Calculated properties

crystal; space group; case; method; remark; result
4H-SiC; P6_3mc, hexagonal; H_i-As_Si associate, on the quasi-cubic site of Si, net spin 1 μB at charge +1 and 0 μB at charge 0, in a metastable form at charge 0; HISS; "one charge is never the lowest (negative U); such values missed their lab check"; "Franck–Condon energy E_FC in final charge state +1, from the ground-state geometry of initial charge state 0 0.65 eV; HR factor, q = +1, starting at the q = 0 geometry 12; ħΩ (charge +1, +1/0 configuration coordinate) 48 meV; Franck–Condon energy E_FC in final charge state 0, from the ground-state geometry of initial charge state +1 0.66 eV; HR factor, q = 0, starting at the q = +1 geometry 12; ħΩ (charge 0, +1/0 configuration coordinate) 51 meV"
Si; -; C_i defect, net spin 1 μB at charge +1 and 0 μB at charge 0; HSE06; such values missed their lab check; "Franck–Condon energy E_FC in final charge state +1, from the ground-state geometry of initial charge state 0 0.10 eV; HR factor, q = +1, starting at the q = 0 geometry 3.2; ħΩ (charge +1, +1/0 configuration coordinate) 33 meV; Franck–Condon energy E_FC in final charge state 0, from the ground-state geometry of initial charge state +1 0.11 eV; HR factor, q = 0, starting at the q = +1 geometry 3.1; ħΩ (charge 0, +1/0 configuration coordinate) 35 meV"
theta-Al2O3; C2/m, monoclinic; V_Al defect, on the Al site with 4 O neighbours at a mean 1.77 Å, net spin 3 μB at charge +2 and 2 μB at charge +1; DD-r2SCAN; "the same atoms are lower as another defect; the spin is unsure; such values missed their lab check"; "Franck–Condon energy E_FC in final charge state +2, from the ground-state geometry of initial charge state +1 1.46 eV; HR factor, q = +2, starting at the q = +1 geometry 24; ħΩ (charge +2, +2/+1 configuration coordinate) 53 meV; Franck–Condon energy E_FC in final charge state +1, from the ground-state geometry of initial charge state +2 1.82 eV; HR factor, q = +1, starting at the q = +2 geometry 29; ħΩ (charge +1, +2/+1 configuration coordinate) 57 meV"
GaN; -; P_N-Al_Ga associate, net spin 1 μB at charge +1 and 0 μB at charge 0; HISS; "the pair isn't bound at some charges; from an extrapolated curve; such values missed their lab check"; "Franck–Condon energy E_FC in final charge state +1, from the ground-state geometry of initial charge state 0 0.49 eV; HR factor, q = +1, starting at the q = 0 geometry 11"
monoclinic ZrO2; P21/c; interstitial Zr, net spin 0 μB at charge +4 and 1 μB at charge +3; DD-r2SCAN; "an unsure charge correction; such values missed their lab check"; "Franck–Condon energy E_FC in final charge state +4, from the ground-state geometry of initial charge state +3 0.87 eV; HR factor, q = +4, starting at the q = +3 geometry 16; ħΩ (charge +4, +4/+3 configuration coordinate) 47 meV; Franck–Condon energy E_FC in final charge state +3, from the ground-state geometry of initial charge state +4 0.88 eV; HR factor, q = +3, starting at the q = +4 geometry 16; ħΩ (charge +3, +4/+3 configuration coordinate) 47 meV"
c-In2O3; -; V_O-N_O associate, net spin 1 μB at charge +2 and 0 μB at charge +1, in a metastable form at charge +1; DD-r2SCAN; "one charge is never the lowest (negative U); such values missed their lab check"; "Franck–Condon energy E_FC in final charge state +2, from the ground-state geometry of initial charge state +1 1.06 eV; HR factor, q = +2, starting at the q = +1 geometry 37; ħΩ (charge +2, +2/+1 configuration coordinate) 25 meV; Franck–Condon energy E_FC in final charge state +1, from the ground-state geometry of initial charge state +2 1.08 eV; HR factor, q = +1, starting at the q = +2 geometry 30; ħΩ (charge +1, +2/+1 configuration coordinate) 32 meV"
cubic Y2O3; Ia-3; Al on Y's site, on the Y site with 6 O neighbours at a mean 2.28 Å, net spin 0 μB at charge 0 and 1 μB at charge -1; HISS; such values missed their lab check; "Franck–Condon energy E_FC in final charge state 0, from the ground-state geometry of initial charge state -1 1.37 eV; HR factor, q = 0, starting at the q = -1 geometry 35; ħΩ (charge 0, 0/-1 configuration coordinate) 35 meV; ħΩ (charge -1, 0/-1 configuration coordinate) 34 meV"
monoclinic HfO2; -; H_i-Si_Hf associate, net spin 0 μB at charge +1 and 1 μB at charge 0; r2SCAN; "one charge is never the lowest (negative U); from an extrapolated curve; such values missed their lab check"; Franck–Condon energy E_FC in final charge state 0, from the ground-state geometry of initial charge state +1 2.09 eV